DFT results

compound; symmetry; case; theory; remark; result
the reaction CHC* → C2* + H* on Pt(111); -; -; optB88-vdW//rev-vdW-DF2; the same calculation in rev-vdW-DF2 missed its lab check; activation barrier relative to the adsorbed reactant 1.62 eV
amorphous Si44O66 cell representing SiOₓ at x = 1.5; -; reaction Si-Si + NH3 → Si-NH2 + H-Si of one molecule with one Si-Si bond, minimum from a search over such bonds; r²SCAN+rVV10; "barely checked against measurements; the glass is a bond-switching model; probably about 0.2 eV too low, to judge by coupled cluster on molecules"; transition state energy ETS (referenced to the free gas and pristine glass) 0.92 eV
first activated complex formed as HCl splits the scandium–oxygen bond of Sc(OH)2(H2O)-OSc(OH)2(H2O) (a cluster mimicking Sc2O3) in aqueous solution; -; "3 further explicit waters, etchant at 1 mol/L, its parts already together, a path on which the metal first binds the new group; at this point: Sc-Cl forms"; ωB97M-V/SMD//B3LYP-D4; -; "Wiberg bond index of the Sc–O bond to the leaving group 0.50; intrinsic atomic orbital partial charge on the central scandium atom 1.39 e; intrinsic atomic orbital (IAO) charge of the departing oxygen -0.84 e; Wiberg bond index of the forming Sc–Cl bond 0.09"
wurtzite zinc oxide; P63mc; N interstitial, charge +1, spin 1, about Cs symmetry, nucleus: O with 4 Zn at 1.91 to 1.99 Å, 3.75 Å from the atom with the most spin, mean of 2 alike; DD-PBE0 on HSE06 geometries; -; "isotropic ¹⁷O hyperfine constant A_iso -1.96 MHz; anisotropic ¹⁷O hyperfine coupling constant b (A∥ = a + 2b) -0.72 MHz; electric quadrupole interaction constant eQV_zz/h of O-17 -1.14 MHz; Voronoi spin population of the atom 0.007 electrons"
Al2La; Fd-3m; Al-La divacancy; DFT (PBEsol); not checked against measurements; binding energy of the complex for Al vacancy and La vacancy (positive = bound) 0.23 eV
beta-silicon nitride; -; Au-for-Si substitution, net spin moment: 0 μB for charge -1, 1 μB for charge -2, metastable defect configuration for charge -2; DD-r²SCAN; the spin is unsure; "double acceptor level (−1/−2) above Ev 2.75 eV; double acceptor level (−1/−2) below Ec 4.21 eV"
isolated system of one neutral magnesium atom and one neutral chlorine atom; -; different orbitals for different spins, lowest state found; scalar-relativistic r²SCAN; -; "net number of unpaired spins at a separation of 0.125 Å 1; net number of unpaired spins at a separation of 0.15 Å 1; net number of unpaired spins at a separation of 0.2 Å 1; net number of unpaired spins at a separation of 0.25 Å 1; net number of unpaired spins at a separation of 0.3 Å 3; net number of unpaired spins at a separation of 0.35 Å 3"
amorphous InGaZnO4; -; "O atom (bonded to 1 In, 1 Ga and 1 Zn; 2.93 Å from the defect) at an O vacancy (charge +2; the missing O was bonded to 1 In, 2 Ga and 1 Zn; nearest metals Ga at 2.2 Å, Ga at 2.2 Å, In at 2.3 Å, Zn at 2.7 Å and In at 3.3 Å)"; LAK on r²SCAN geometries; "such values missed their lab check; a learned potential made the glass"; ¹⁷O quadrupolar coupling constant C_Q 3.69 MHz
bare Mo(110) slab; -; "reaction [C6H5N]H* + MoCl5 → [C6H5N]MoCl4* + HCl at a full inhibitor layer of aniline (bound by aniline → C6H6N* + ½ H2; 2.6 per nm²), slab cell with a surface area of 1.54 nm²"; r²SCAN+rVV10; -; "r‡(H–Cl) for the reacting atoms 1.43 Å; r‡(Mo–N) for the reacting atoms 1.88 Å; r‡(N–H) for the reacting atoms 1.53 Å; r‡(Mo–Cl) for the reacting atoms 3.78 Å"
the reaction CH3CCHCCH2* → CH3CCHCCH* + H* on Si-terminated NiSi2(111); -; -; rev-vdW-DF2; not checked against measurements; reaction energy at infinite separation of the adsorbed species 0.55 eV
solid Pd(C9H12F6NO2)2 (C9H12F6NO2 has SMILES COCCN=C(C)CC([O-])(C(F)(F)F)C(F)(F)F); -; molecular crystal, space group P-1, 1 formula unit per primitive cell; r²SCAN+rVV10//rev-vdW-DF2; "the same calculation in rev-vdW-DF2 missed its lab check on differences between like compounds; melting and decomposition are ignored"; "log10 of the vapor pressure in Pa at 25 °C -12.2; log10 of the vapor pressure in Pa at 175 °C -1.8; log10 of the vapor pressure in Pa at 225 °C 0.3; log10 of the vapor pressure in Pa at 275 °C 1.9; sublimation temperature at 1 Torr vapor pressure 555 K"
amorphous SiO2 surface with 4.1 OH groups per nm²; -; band of the bend of OH bonded to Hf and Si (one mode per cell) at the reacting site after the step O-H* + HfCl4 → O-HfCl3* + HCl, A_cell = 1.5 nm²; DFT (PBEsol); "not checked against measurements; one small patch, and a learned potential made the glass; the product may have lower forms; rough, from few k-points"; IR band intensity per simulation cell (sum over both field directions parallel to the surface) 92 km/mol
reaction Al(CH3CH(CH2)CH3)(acac)* → Al(acac)* + CH3CH(CH2)CH3* on Al-terminated RuAl(100); -; acac: acetylacetonate; optB88-vdW//rev-vdW-DF2; the same calculation in rev-vdW-DF2 missed its lab check; activation barrier relative to the adsorbed reactant 1.09 eV
oxygen vacancy near the Si4O5N2/Si(001) interface; -; 4.7 Å into the amorphous Si4O5N2 from interface 1, total charge 0, reaction: among the atoms of Si-Si + H2, a step that breaks H-H and forms Si-H and Si-H; r²SCAN + transition-state theory with a kT/h prefactor; "one path at one site in one model; a more direct path may be much lower; may include a change elsewhere in the stack; not checked against measurements"; "log10(k_forward [s⁻¹]), ZPE included, at 125 °C -2.1; log10(k_forward [s⁻¹]), ZPE included, at 400 °C 4.3; log10 k_−1 (k_−1 in s⁻¹, reverse step, ZPE-corrected) at 125 °C -34.0; log10 k_−1 (k_−1 in s⁻¹, reverse step, ZPE-corrected) at 400 °C -14.6"
ordered GeSe0.75S0.25; P-1; Cr interstitial, ordered phase of the alloy; DD-RSH-CAM; -; "closest chromium–sulfur distance, charge state +2 2.36 Å; closest chromium–sulfur distance, charge state 0 2.31 Å"
CH3CH(CH3)CH(CH3)CH3 adsorbate on Ru(10-11); -; -; rev-vdW-DF2; this method missed its lab check on binding energies; "free energy of adsorption with harmonic vibrational contributions at 200 °C and 10 Pa 0.38 eV; free energy of adsorption with harmonic vibrational contributions at 300 °C and 10 Pa 0.62 eV; free energy of adsorption with harmonic vibrational contributions at 400 °C and 10 Pa 0.86 eV"